Calculated properties

## the gas-phase dissociation Ti(NCO)(NMe2)3⁺ → Ti(NMe2)3 + NCO⁺
ωB97M-V//ωB97X-D3(BJ) results
remark: not checked against measurements
ΔE_diss(0 K): 9.10 eV

## transition state of the gas-phase ligand exchange Rh(hfac)(CO)2 + SiH(CH3)3 → RhH(CO)2 + Si(CH3)3(OC(CF3)(CHC(CF3)(O))), singlet path; hfac: hexafluoroacetylacetonate
ωB97X-D3(BJ) results
r_Si–O (forming bond): 2.12 angstrom
Mayer bond order of the forming Si-O bond: 0.40

## NH₃-assisted hydrolysis of the Si–H bond of the silicon cluster model Si(SiH₃)F₂-H in aqueous solution, 3 added explicit waters, c(etchant) = 1 mol/L, along the associative path
ωB97M-V/SMD//B3LYP-D4 results
remark: this method missed its lab check
Eel(reactant complex) − Eel(separated reactants): -31.6 kJ mol⁻¹
relative electronic energy of TS1 (Si–O formation and 2 H transfers, separated reactants taken as zero): -26.3 kJ mol⁻¹
ΔE_elec of the intermediate (adduct) vs. separated reactants: -94.3 kJ mol⁻¹
electronic energy change from the separated reactants to the second transition state, in which the Si–H bond is cleaved and H is transferred: -12.7 kJ mol⁻¹
electronic energy of the post-reaction complex with respect to the separated reactants: -128.5 kJ mol⁻¹

## non-crystalline In–Ga–Zn oxide with [In]:[Ga]:[Zn] = 2:1:3, O atom (bonded to 1 In and 3 Zn; 3.83 Å from the defect) at interstitial H (charge -1; as a hydroxyl; nearest metals Zn at 2.1 Å, Zn at 2.3 Å, Zn at 2.4 Å, In at 2.5 Å and In at 2.7 Å)
r2SCAN results
remark: not checked against measurements; a learned potential made the glass; the structure isn't a minimum in HSE06; metals trap two of the electrons, and in HSE06 such forms are almost never as stable as charge +1; includes a lasting rearrangement of the glass; without the cell's charged background, about 0.2 eV higher per unit of positive charge; with the core hole its sign may differ
ΔEB(O 1s, initial state) with respect to the pristine-film O average: 0.08 eV
ΔEB(O 1s, initial state) with respect to the same site in the defect-free cell: -0.04 eV

## alpha-cristobalite SiO₂ (101) surface carrying 4.9 × 10¹⁴ single silanols/cm², band of the Si-O stretch of OH bonded to Si (mixed with the motion of the slab's own bonds; 2 modes per cell) at the reacting site before the step O-HfCl3* + NH3 → O-HfCl2(NH2)* + HCl (earlier: HfCl4 binds at O-H and loses Cl as HCl), 1.6 nm² supercell
PBEsol results
remark: not checked against measurements; rough, from few k-points
in-plane IR intensity per cell (x + y): 160 km/mol

## cubic GaAs, Ti-on-Ga substitution (Ti_{Ga}), charge -1, spin 1, about Td symmetry, nucleus: Ti with 4 As at 2.54 Å, part of the defect and with the most spin
PBEsol on HSE06 geometries results
remark: not checked against measurements
⁴⁷Ti QCC: 0.00 MHz

## Al(111) (clean surface), C atom (in C2H4; bonded to 2 H and C, and to Al of the surface; one of 2 alike) of the adsorbed product of the step Et* → CH2=CH2* + H* (earlier: Et is adsorbed alone), at a coverage of 0.91/nm²
r2SCAN ΔSCF on r2SCAN+rVV10 geometries results
remark: its lab check passed, but had no case like this; the product may have lower forms
C 1s binding energy (referenced to the Fermi level, calibrated to one measured line): 283.06 eV

## the transition state in the aqueous cleavage of the Nb-O bond of NbO(OH)2-ONbO(OH)2 (a cluster model of Nb2O5) by acid hydrolysis with H3O⁺, 3 further explicit waters, etchant at 1 mol/L, hydrolysis; at this point: Nb-O breaks
B3LYP-D4/C-PCM results
magnitude of the imaginary frequency ν‡: 49 1/cm

## non-crystalline In–Ga–Zn oxide with [In]:[Ga]:[Zn] = 1:4:1, In atom (with a share of the trapped electrons; neighbours O at 2.25, 2.30, 2.35 and 2.44 Å; nearest metal Zn at 3.21 Å; 2.29 Å from the defect) at an O vacancy (charge 0; the missing O was bonded to 1 In, 1 Ga and 1 Zn; nearest metals In at 2.3 Å, Zn at 2.3 Å, Ga at 2.6 Å, Ga at 2.6 Å and Zn at 3.2 Å)
LAK on r2SCAN geometries results
remark: such values missed their lab check, which had only other elements; a learned potential made the glass; it may ionize in a larger cell; includes a lasting rearrangement of the glass
C_Q(¹¹⁵In): 198 MHz
EFG asymmetry parameter η: 0.40

## WOCl₄(g) + CH₃CH(CH₃)OH(g) → WO(CH₃CH(CH₃)O)Cl₃(g) + HCl(g)
r2SCAN-D4//ωB97X-D3(BJ) results
remark: the same calculation in ωB97M-V missed its lab check on activation energies
ΔH‡ (298 K, singlet path, vs. separated reactants): -23.1 kJ mol⁻¹

## As1 In1 (space group F4̄3m, cubic), (111)[1̄1̄2] shear loading, all other σij = 0
r2SCAN results
strain normal to the shear plane at 1.4% shear strain: 0.0 %
strain normal to the shear plane at 3.5% shear strain: 0.0 %
strain normal to the shear plane at 7% shear strain: 0.1 %
strain normal to the shear plane at 10.5% shear strain: 0.2 %
strain normal to the shear plane at 14% shear strain: 0.4 %
strain normal to the shear plane at 17.5% shear strain: 0.8 %

## 4H-SiC, Ge-on-Si substitution neighboring a Mg-on-Si substitution (Ge_{Si}–Mg_{Si}), hk configuration on Si sites, total magnetic moment 3 μ_B for q = +1 and 2 μ_B for q = 0
r2SCAN results
remark: the pair isn't bound at some charges
configuration-coordinate difference ΔQ between the q = +1 and q = 0 equilibrium geometries: 0.57 amu^½ Å
ΔR_max between charge states +1 and 0: 0.04 angstrom

## amorphous In-Ga-Zn oxide (In:Ga:Zn = 1:1:4), Ga atom (bonded to 4 O; 3.66 Å from the defect) at interstitial H (charge -1; as a hydroxyl; nearest metals Zn at 2.4 Å, Ga at 2.6 Å, Zn at 2.6 Å, Ga at 2.7 Å and Zn at 2.8 Å)
r2SCAN results
remark: such values missed their lab check; a learned potential made the glass; the structure isn't a minimum in HSE06; it may ionize in a larger cell; metals trap two of the electrons, and in HSE06 such forms are almost never as stable as charge +1; includes a lasting rearrangement of the glass
C_Q(⁷¹Ga): 9.9 MHz
EFG asymmetry parameter η: 0.42

## bare monoclinic-phase HfO₂ (1̄11) substrate, surface O atom (bonded to 3 Hf, and to Ta of the adsorbate; 0.3 Å below the adsorbate-free surface's top heavy atom) beside the adsorbed product of the step Ta(NMe2)5 → Ta(NMe2)4* + NMe2*, at a coverage of 0.76/nm²
HSE06 ΔSCF on r2SCAN+rVV10 geometries results
remark: its lab check passed, but had no case like this; the product may have lower forms
EB(O 1s) (adsorbate-free surface E_vac = 0, calibrated to one experimental line): 535.70 eV
ΔBE(O 1s) vs. the substrate peak: 0.21 eV

## the reaction CCHCH2CHCCHCHC* + O* → CCHCHCHCCHCHC* + OH* on Pt(111)
optB88-vdW//rev-vdW-DF2 results
remark: the same calculation in rev-vdW-DF2 missed its lab check
activation barrier from reactants adsorbed at infinite separation: 1.52 eV

## Nb (space group Im3̄m, cubic), B in an interstitial position (Bᵢ), lowest-energy site, B coordinated by 6 Nb, relative to α-rhombohedral B
r2SCAN results
remark: this method missed its lab check on heats of solution
solution energy without ZPE correction: -0.07 eV

## β-Ga₂O₃, C-on-O substitution neighboring an O-site vacancy (C_{O}–V_{O}), charge -1, spin 1/2, on the O site with 3 Ga at a mean 1.91 Å and the O site with 4 Ga at a mean 2.01 Å, about Cs symmetry, nucleus: O with 3 Ga at 1.83 to 1.95 Å, 3.53 Å from the atom with the most spin, mean of 2 alike
PBEsol on HSE06 geometries results
remark: this charge is never the stable one
¹⁷O isotropic hyperfine coupling constant: -9.67 MHz
¹⁷O dipolar hyperfine coupling T (A∥ = a_iso + 2T): -1.27 MHz
e²qQ/h for ¹⁷O: 5.87 MHz
site spin magnetisation (Voronoi-cell integration): 0.012 electrons

## amorphous Al₂O₃ surface at a coverage of 7.2 OH per nm², N atom (in C16H41N4Ta; bonded to H, 2 C and Ta) of reacted Ta(NtBu)(NEt2)3 (turned into C16H41N4Ta (with H2 from the slab, on O)), at a coverage of 0.45/nm²
r2SCAN ΔSCF on r2SCAN+rVV10 geometries results
remark: not checked against measurements; one small patch, and a learned potential made the glass; the surface is metastable, as it has a lower form; other products may be lower
core-level N 1s binding-energy shift relative to N bonded to 2 C and Ta in gaseous Ta(NtBu)(NEt2)3: 2.11 eV
initial-state part of the N 1s shift (relative to N bonded to 2 C and Ta in gaseous Ta(NtBu)(NEt2)3): 2.21 eV
final-state (screening) part of the N 1s shift (relative to N bonded to 2 C and Ta in gaseous Ta(NtBu)(NEt2)3): -0.10 eV

## rhombohedral LaAlO₃ (space group R3̄c, rhombohedral), N-on-O substitution neighboring a Si-on-Al substitution (N_{O}–Si_{Al}), global-minimum configuration found for each charge state
r2SCAN results
remark: rough, as the host's stress is far from linear; the supercell may bias an open shell's anisotropy; not checked against measurements
∂E^f/∂ε_biax, (001) plane, tensile ε > 0, q = +1, EF = VBM: 55 meV/%
dE_f/dε for uniaxial stress ∥ [100] (ε > 0 in tension, q = +1, EF = E_VBM, min. over orientations): -29 meV/%
max. dE_f/dε over orientations (uniaxial stress ∥ [100], tensile ε > 0, q = +1, EF = E_VBM): 43 meV/%

## CH₃NC adsorbed at 15.3 Si nm⁻² precoverage on the Ni-terminated δ-Ni₂Si(100) surface (axes b<a<c), 1.05 nm² surface supercell
rev-vdW-DF2 results
closest C(ads)–Si(surf) contact: 1.86 angstrom
closest N(ads)–Si(surf) contact: 1.86 angstrom
r_max(C–N), adsorbate-internal bonds: 1.47 angstrom
length of the C–H bond in the adsorbed state: 1.10 angstrom

## hexagonal GaN, B-on-Ga substitution neighboring Be in an interstitial position (B_{Ga}–Beᵢ), charge +1, spin 1/2, about Cs symmetry, nucleus: Ga with 4 N at 1.94 to 2.04 Å, 3.29 Å from the atom with the most spin
HSE06 results
remark: this charge is never the stable one; the isotropic part lacks core polarization
smallest-magnitude principal value of the ⁶⁹Ga hyperfine tensor: 300 MHz
intermediate-magnitude principal value of the ⁶⁹Ga hyperfine tensor: 300 MHz
gallium-69 hyperfine parameter along the principal axis of strongest coupling: 332 MHz

## monoclinic ZrO2 (space group P21/c), F on O's site next to Hf on Zr's site, charge 0, spin 1/2, on the O site with 3 Zr at a mean 2.09 Å, about C1 symmetry, nucleus: O with 4 Zr at 2.14 to 2.28 Å, 2.21 Å from the atom with the most spin
DD-PBE0 on HSE06 geometries results
¹⁷O isotropic hyperfine coupling constant: 1.33 MHz
¹⁷O dipolar hyperfine coupling T (A∥ = a_iso + 2T): -6.03 MHz
e²qQ/h for ¹⁷O: -0.47 MHz
site spin magnetisation (Voronoi-cell integration): 0.070 electrons

## amorphous In-Zn oxide (In:Zn = 1:1), O atom (bonded to 2 In and 2 Zn; 2.82 Å from the defect) at an O vacancy holding one H (charge +1; as H on metal; the missing O was bonded to 3 In and 1 Zn; nearest metals Zn at 1.8 Å, In at 2.2 Å, In at 2.3 Å, In at 2.8 Å and In at 2.9 Å)
HSE06 on r2SCAN geometries results
remark: such values missed their lab check; a learned potential made the glass
¹⁷O quadrupolar coupling constant C_Q: 1.75 MHz

## bare (0001)-oriented β-Si₃N₄ surface, Si atom (in C4H9Si; bonded to 4 C) of reacted SiMe4 (split into C4H9Si (on Si) and 3 × H (on N)), at a coverage of 0.67/nm²
r2SCAN on r2SCAN+rVV10 geometries results
remark: the surface is metastable, as it has a lower form; other products may be lower
Bader charge on Si in the ground state: 2.74 e
atoms-in-molecules (AIM) charge on Si with the core vacancy present and its charge counted: 1.59 e
extra electrons in the adsorbate's Bader volumes with the core hole relative to the ground state (overestimate of charge transfer): 0.25